According to HSE, a (010)-oriented orthorhombic In₂GaAsSb₂ surface [Imm2] (film 20.2 angstroms in thickness) has an ionization energy of 4.89 eV.